{"formula": "Zr6ZnSn2", "sg": "P-62m", "xc": "r²SCAN", "electrons per atom (filled shells, Zr 4d)": 3.1, "band centre from the Fermi level (filled shells, Zr 4d) [eV]": -1.22, "electrons per atom (filled shells, Zn 3d)": 9.9, "band centre from the Fermi level (filled shells, Zn 3d) [eV]": -7.08, "electrons per atom (filled shells, Sn 5s)": 1.3, "band centre from the Fermi level (filled shells, Sn 5s) [eV]": -7.69}
{"formula": "CsRbAu2Se2", "sg": "Amm2", "xc": "r²SCAN+rVV10", "electrons per atom (filled shells, Cs 5p)": 6.0, "band centre from the valence band top (filled shells, Cs 5p) [eV]": -8.55, "electrons per atom (filled shells, Rb 4p)": 6.0, "band centre from the valence band top (filled shells, Rb 4p) [eV]": -11.33, "electrons per atom (filled shells, Au 5d)": 9.6, "band centre from the valence band top (filled shells, Au 5d) [eV]": -3.40}